Calculated properties

| formula | symmetry | case | method | result |
|---|---|---|---|---|
| Co$_2$WTi | P4/mmm, #123 | lattice parameters set to TiWRu$_2$ values | PBEsol | N(E) within ~0.2 eV of E$_F$ 0.978 states/eV per atom; Fermi-surface average of v$_F$ 2.560 10⁵ m/s; spin polarisation in the vicinity of the Fermi level 15.15 %; largest atomic spin magnetic moment 0.630 μ_B |
| zincblende Si$_{0.5}$Ge$_{0.5}$ | F-43m, #216 | uniaxial strain ε = +2% along [111] | Tersoff (force field) | ΔE vs. the undeformed cell 4.280 meV atom⁻¹; applied uniaxial stress (σ > 0 for tension) 3.208 GPa |